Simulation summary

| Crystal | Space group | Method | Net moment [μB per atom] |
|---|---|---|---|
| MgTi(BO3)2 | R-3, rhombohedral | r2SCAN | 0.00 |